Calculated properties

formula	space group	system	functional	outward shift δz of outer As atoms with respect to mid-slab [Å]	outward shift δz of outer Ba atoms with respect to mid-slab [Å]
(001) ordered Ba3As1.5P0.5 surface	P21/c	outermost layer a half layer of Ba2As2, subsurface 2 Ba	r2SCAN+rVV10	-0.60	0.04